Calculated properties

r²SCAN gives LaAg3P2S8 [C2/c] a mean electron effective mass of 1.20 m_e.

r2SCAN+rVV10 gives Pu3TlK4Se8 [R-3m] an electrons per atom (filled shells, K 3p) of 6.0, a band centre from the Fermi level (filled shells, K 3p) of -13.98 eV, an electrons per atom (filled shells, Tl 6s) of 1.6, a band centre from the Fermi level (filled shells, Tl 6s) of -4.87 eV, an electrons per atom (filled shells, Tl 6p) of 1.3 and an electrons per atom (filled shells, Pu 6d) of 2.1.

r2SCAN+rVV10 gives OsTl2Br4F2 [C2/m] a formation energy of -1.06 eV/atom.

r²SCAN predicts that PdIrHf4 [P4/mcc] has an interband ε2 (0.5 eV) of 106, an interband ε2 (0.75 eV) of 72, an interband ε2 (1 eV) of 55, an interband ε2 (1.25 eV) of 44, an interband ε2 (1.5 eV) of 29 and an interband ε2 (2 eV) of 18.

r2SCAN+U+rVV10 gives CrBr2F2 [Cmmm] a formation energy of -1.77 eV/atom.

r²SCAN gives Zn3PdBa2Ge4 [P-4m2] an electrons per atom (filled shells, Ba 5p) of 6.0, a band centre from the Fermi level (filled shells, Ba 5p) of -13.32 eV, an electrons per atom (filled shells, Pd 4d) of 9.4, a band centre from the Fermi level (filled shells, Pd 4d) of -3.01 eV, an electrons per atom (filled shells, Zn 3d) of 10 and a band centre from the Fermi level (filled shells, Zn 3d) of -7.43 eV.

r2SCAN+rVV10 gives C6H6N6O3 [P21/m] a mean electron effective mass of 21.00 m_e.

HSE predicts that YTlSeS [P-6m2] has a theoretical least direct gap of 3.07 eV, a theoretical band gap with spin-orbit coupling of 1.55 eV and a theoretical least direct gap with spin-orbit coupling of 2.94 eV.